Simulation summary

| Crystal | Case | Theory | Remark | C_Q(¹⁷O) [MHz] |
|---|---|---|---|---|
| InGaZnO4 (amorphous, low density, 5.53 g/cm³) | O atom (bonded to 2 In, 1 Ga and 1 Zn; 3.25 Å from the defect) at an O vacancy (charge 0; the missing O was bonded to 2 In and 1 Ga; nearest metals Ga at 1.2 Å, In at 1.8 Å, In at 2.6 Å, Ga at 3.3 Å and Zn at 3.6 Å) | HSE06 on r²SCAN geometries | such values missed their lab check; a learned potential made the glass | -2.98 |